compound; case; functional; remark; result
aqueous-phase silicon–nitrogen bond hydrolysis assisted by H₃PO₄ in silicon nitride modeled as the Si(NHSiH₃)₂(NH₂)-NHSiH₃ cluster; 3 additional explicit water molecules, 1 M etchant, associative mechanism; ωB97M-V/C-PCM//B3LYP-D4; "this method missed its lab check; probably overstates the barrier, as another protonated group would leave first; another path, with a much lower barrier, may be taken instead; ωB97M-V's Si-N barriers are far below those from measured etch rates"; "ΔG‡(25 °C, largest rise from reactants or any earlier minimum, incl. off-path) 50.3 kJ/mol; log10(k_Eyring/s⁻¹) per bond at 25 °C with 1 mol/L etchant 4.0"
rupture of the silicon–oxygen bond of the low-k organosilicate model compound Si(CH₃)₂(OH)-OSiH₃ by the combined action of HF and H₃O⁺ in an aqueous medium; adduct-free direct pathway, 1 M etchant as a preformed complex, 3 added explicit waters; PBE0-D3(BJ)/SMD//B3LYP-D4; this method missed its lab check; "overall free-energy barrier ΔG‡ (25 °C, largest climb from the reactants or any earlier minimum) 86.2 kJ/mol; log10 k (Eyring, per bond, k in s⁻¹, 25 °C, 1 M preassociated etchant) -2.3"
hydrolytic scission of the Si–Si bond of the silicon model cluster Si(SiH₃)F₂-SiH₃ in water with assistance from ethylenediamine (EDA); 3 additional explicit water molecules, 1 M etchant, associative mechanism; r2SCAN-D4/SMD//B3LYP-D4; this method missed its lab check; "overall free-energy barrier ΔG‡ (25 °C, largest climb from the reactants or any earlier minimum) 35.4 kJ/mol; log10(k_Eyring/s⁻¹) per bond at 25 °C with 1 mol/L etchant 6.6"
the aqueous oxidation of the Si-Si bond of SiH2(OH)-Si(OH)3 (a cluster model of silicon) by H2O2; 3 further explicit waters, etchant at 1 mol/L, multistep oxidation; ωB97M-V/C-PCM//B3LYP-D4; this method missed its lab check; "overall free-energy barrier ΔG‡ (25 °C, largest climb from the reactants or any earlier minimum) 86.0 kJ/mol; log10(k_Eyring/s⁻¹) per bond at 25 °C with 1 mol/L etchant -2.3"
the aqueous oxidation of the Si-H bond of Si(OSiH3)2(SiH3)-H (a cluster model of silicon's native oxide) by peracetic acid; 3 further explicit waters, etchant at 1 mol/L, multistep oxidation; r2SCAN-D4/SMD//B3LYP-D4; this method missed its lab check; "overall free-energy barrier ΔG‡ (25 °C, largest climb from the reactants or any earlier minimum) 56.0 kJ/mol; log10(k_Eyring/s⁻¹) per bond at 25 °C with 1 mol/L etchant 3.0"
the aqueous cleavage of the Si-N bond of Si(OSi(OH)3)(OH)2-NHSiH3 (a cluster model of nitride with silica on it) by HF2⁻; 3 further explicit waters, etchant at 1 mol/L, associative path; LC-ωPBE-D3(BJ)/SMD//B3LYP-D4; "this method missed its lab check; ωB97M-V's Si-N barriers are far below those from measured etch rates"; "overall free-energy barrier ΔG‡ (25 °C, largest climb from the reactants or any earlier minimum) 45.6 kJ/mol; log10(k_Eyring/s⁻¹) per bond at 25 °C with 1 mol/L etchant 4.8"
the aqueous cleavage of the Si-Si bond of SiHF2-SiH3 (a cluster model of silicon) by water; 3 further explicit waters, in pure water, associative path; PBE0-D3(BJ)/SMD//B3LYP-D4; this method missed its lab check; "overall free-energy barrier ΔG‡ (25 °C, largest climb from the reactants or any earlier minimum) 80.4 kJ/mol; log10(k_Eyring/s⁻¹) per bond at 25 °C in pure water -1.3"
Al-O bond-breaking reaction in wet etching of Al silicate (cluster model [Al(OH)₃-OSi(OH)₃]⁻) by aqueous HCl; explicit solvation by 3 extra waters, 1 molar etchant in preassociated form, bond from metal to entering group formed first; ωB97M-V/C-PCM//B3LYP-D4; "this method missed its lab check; the metal has fewer neighbors than in many solids, so may react far more easily than its film; the metal may hold too few waters; ωB97M-V's barriers on metals are below measured ones; forms with a further bridge, which can be much lower, were left out"; "overall free-energy barrier ΔG‡ (25 °C, largest climb from the reactants or any earlier minimum) 45.7 kJ/mol; log10 k (Eyring, per bond, k in s⁻¹, 25 °C, 1 M preassociated etchant) 4.8"